DFT results

When Au4Pd4Sc [I4/mmm] is calculated with r²SCAN, the density is 14.18 g/cm³, the energy above competing phases is -1 meV/atom, the cohesive energy is 4.26 eV/atom and the states at Fermi level is 0.36 per eV per atom.